PBE+D3(BJ) gives ordered Ga<sub>0.5</sub>In<sub>0.5</sub>N (R3m, No. 160) a volume of 14 Å³ per atom. LDA predicts that In<sub>2</sub>AlAs<sub>3</sub> (P-3m1, No. 164) has a bulk modulus of 81 GPa. PBE gives Os (P63/mmc) (at 4.5 GPa) a density of states within about 0.2 eV of the Fermi level of 0.592 states/eV per atom, a mean Fermi velocity of 7.785 10⁵ m/s, a Drude plasma energy (mean over directions) of 8.446 eV, a Drude plasma energy (in the basal plane) of 7.962 eV, a Drude plasma energy (along c) of 9.338 eV and a resistivity times mean free path, ρλ (mean over directions) of 5.546 10⁻¹⁶ Ω m². LDA predicts that D022 TiAl<sub>3</sub> ((001) biaxial strain, ε = +1.5%) (remark: without LO-TO splitting) has a highest zone-center phonon of 333 cm⁻¹. PBE gives ScInN2 (P-4m2) (+1% biaxial strain in the (001) plane) an electron effective mass of 0.26 electron masses. LDA gives NbRuAgAl (I-4m2, No. 119) a density of states within about 0.2 eV of the Fermi level of 0.991 states/eV per atom and a mean Fermi velocity of 3.199 10⁵ m/s. PBE predicts that B2 CuZn (+2% (111) biaxial strain, out-of-plane dimension fixed) has a resistivity times mean free path, ρλ (in the basal plane) of 7.458 10⁻¹⁶ Ω m², a resistivity times mean free path, ρλ (along c) of 7.448 10⁻¹⁶ Ω m², an energy relative to the unstrained cell of 8.165 meV/atom and a mean in-plane stress, positive in tension of 4.887 GPa. Experiment gives KTaO3 (Pm-3m) a band gap of 3.5 eV (n-type). WC gives KTaO<sub>3</sub> (Pm-3m, No. 221) a theoretical band gap of 2.1 eV.